1. rhodium silicide in Pnma, free-standing 0.93 nm thick (010) film, 6-layer slab: PBEsol on rescaled r²SCAN geometries (remark: not checked against measurements) formation energy per atom relative to the parent bulk crystal at 0 K 0.368 eV per atom, surface excess energy based on nominal area at 0 K 2.02 J m-2
2. 4H-silicon carbide in P6_3mc, Sc replacing Si (Sc_Si), 4H polytype, charge 0, spin 1/2, on the quasi-cubic site of Si, about Cs symmetry, nucleus: Sc with 4 C at 2.10 to 2.16 Å, part of the defect, 2.16 Å from the atom with the most spin: r²SCAN on HSE06 geometries (remark: not checked against measurements) eQV_zz/h at the ⁴⁵Sc nucleus -12.7 MHz
3. non-crystalline In–Ga–Zn oxide with [In]:[Ga]:[Zn] = 2:3:1, O atom (bonded to 2 Ga and 1 Zn; 3.12 Å from the defect) at an O vacancy holding two H (charge 0; as two H on metals; the missing O was bonded to 1 In, 2 Ga and 1 Zn; nearest metals Ga at 2.0 Å, Ga at 2.2 Å, In at 2.3 Å, Zn at 2.8 Å and Ga at 3.4 Å): HSE06 on r²SCAN geometries (remark: such values missed their lab check; a learned potential made the glass) C_Q(¹⁷O) 5.82 MHz
4. Te transport along the Σ11 (113)/[1-10] symmetric tilt grain boundary in face-centred cubic Rh: GGA-PBEsol (remark: the same calculation in r2SCAN missed its lab check) activation energy for migration of the Te–vacancy pair on Rh sites along [1-10] 1.35 eV, activation energy for migration of the Te–vacancy pair on Rh sites along [33-2] 2.28 eV
5. non-crystalline Al2O3 layer over a non-crystalline In3GaZn2O8 underlayer, Ga atom (bonded to 4 O at 1.85 to 1.92 Å; 2.8 Å from the defect's centre; 1.2 Å into the amorphous In3GaZn2O8 from the interface) at an O vacancy with added H (charge +1; 0.8 Å into the amorphous In3GaZn2O8 from the interface) in a stack: HSE06 ΔSCF (remark: atoms' shifts narrowly missed their lab check; one small model of the interface) Ga 2p BE shift vs. the same atom without the defect 0.44 eV
6. single gallium atom on the (111) face of aluminum: transition-state theory on PBEsol with r²SCAN+rVV10's prefactor (remark: the same calculation in r2SCAN+rVV10 missed its lab check on barriers; only a scale, as the barrier is under 3 kT) jump rate per path along the easiest diffusion direction at 25 °C 3.2e+11 s⁻¹, jump rate per path along the easiest diffusion direction at 100 °C 4.6e+11 s⁻¹, jump rate per path along the easiest diffusion direction at 250 °C 6.9e+11 s⁻¹, jump rate per path along the easiest diffusion direction at 400 °C 8.8e+11 s⁻¹
7. vanadium nitride in P-6m2, Mo diffusion by exchange with a vacancy, V-site substitutional–vacancy pair, vacancy also on the V site: PBEsol on r²SCAN geometries (remark: the same calculation in r2SCAN missed its lab check) Q at fixed vacancy concentration 2.64 eV
8. bare β-Si3N4(0001), C atom (bonded to H, 2 C and Ru; one of 7 alike) of intact adsorbed RuCp2, coverage 0.67 per nm²: r²SCAN on r²SCAN+rVV10 geometries (remark: the surface is metastable, as it has a lower form; partly dissociated, with a bond stretched by over 18%) Bader charge on C in the ground state -0.12 e, final-state Bader charge of C, including the core-hole charge -1.19 e, Bader electrons gained by the adsorbate upon core-hole creation (overestimates the charge transfer) 0.34, CLS_max − CLS_min for C 1s over like atoms (initial state) 0.73 eV
9. titanium in P6_3/mmc, Ga on Ti's site at the I2 stacking fault on (0001): r²SCAN (remark: this method probably overstates the magnetism) magnetic moment of the gallium atom on the lattice site closest to the fault 0.00 μ_B
10. wurtzite aluminum nitride, Zn–vacancy defect pair (Zn_Al–V_Al), lowest-energy structure taken separately for each charge: r²SCAN (remark: the pair may not be bound; not checked against measurements) relaxation volume at charge -2, Fermi level at the top of the valence band 8.0 Å^3, ΔV_rel (q = -2, EF = EC) -5.5 Å^3, formation energy shift per percent of tensile biaxial (001) strain, q = -2, at EF = EV -403 meV/%, rate of change of the formation energy with uniaxial-stress tensile strain along [100], q = -2, Fermi energy at the valence band edge, lowest value over orientations -167 meV/%, strain coefficient of the formation energy (tension positive) for uniaxial loading along [100] with free lateral relaxation, most positive over orientations, charge -2, Fermi level at EV -132 meV/%
11. the reactant complex of the gas-phase ligand exchange SiH3F + BH3 → SiH4 + BH2F, singlet: ωB97X-D3(BJ) boron–fluorine distance for the bond that the reaction forms 3.28 Å, Mayer bond order for the boron–fluorine bond established in the course of the reaction 0.00
12. a Si dangling bond (backed by two Ge and one O) near the interface of HfO2/SiO2 on Si0.75Ge0.25(001) strained to Si, 0.4 Å into the Si0.75Ge0.25 from interface 4, the lower (001) face of Si0.75Ge0.25 against SiO2, total charge +1, reaction: Si-H → H in one of that atom's back bonds: HISS (remark: one path at one site in one model; a carrier stays in the bands, so the reacting atoms have another charge; the same calculation in HSE06 missed its lab check) forward activation energy 2.18 eV, backward barrier 0.14 eV, reaction energy ΔEr (EFS − EIS) 2.04 eV
13. H2O2(ads) → OOH(ads) + H(ads) on acetylacetonate-covered Ir(111) (3.1 ligands/nm²), 1.61 nm² cell, acac: acetylacetonate: harmonic transition-state theory on rev-vdW-DF2 (remark: this method missed its lab check on clean surfaces' barriers; the layer has a lower arrangement that the search missed; the search may have missed a lower arrangement of the layer; any barrier to entering the layer is left out) log10 of the reactive uptake coefficient at 300 °C, excluding site blocking by the layer -3.7
14. fluorinated monoclinic HfO2(-111), with 18.3 F per nm², one impact of a neutral 25 eV Ar atom, incident at 55° from the normal, on a line that passes 1.61 Å from F 1.2 Å above the top and 1.79 Å from F 0.3 Å above the top, slab at 0 K, depths below the host's highest atom, negative above it: r²SCAN molecular dynamics (remark: one trajectory, not a mean) instantaneous projectile kinetic energy (t = 36.9 fs) 20.00 eV, instantaneous projectile kinetic energy (t = 43.4 fs) 17.08 eV, instantaneous projectile kinetic energy (t = 53.5 fs) 8.34 eV, instantaneous projectile kinetic energy (t = 83.9 fs) 2.47 eV, instantaneous projectile kinetic energy (t = 113.8 fs) 5.85 eV, instantaneous projectile kinetic energy (t = 137.8 fs) 6.10 eV
15. interstitial fluorine near the interface between amorphous Al2O3 and the underlying amorphous InGaZnO4, 0.2 Å deep in the amorphous Al2O3 measured from interface #1, number of Al bonds 2 for charge +1 e and 3 for charge -1 e: HISS (remark: one site in one model; includes a wider rearrangement of the stack; involves a charge at which the stack's own anions bond to each other; the defect moves or rebonds away from this site; the same calculation in HSE06 missed its lab check) +1/-1 trap level above the valence band edge of amorphous InGaZnO4 1.78 eV
16. dissociation of adsorbed Al(CH3)2ClF into adsorbed Al(CH3)2F and Cl on the Al/Ru-terminated RuAl(110) surface: harmonic transition-state theory on r²SCAN+rVV10//rev-vdW-DF2 (remark: the same calculation in rev-vdW-DF2 missed its lab check on barriers; an adsorbate has partly split; the slab's lower magnetic state isn't used) 200 °C forward rate constant, log10(k/s⁻¹) 12.1, 300 °C forward rate constant, log10(k/s⁻¹) 12.2, 400 °C forward rate constant, log10(k/s⁻¹) 12.2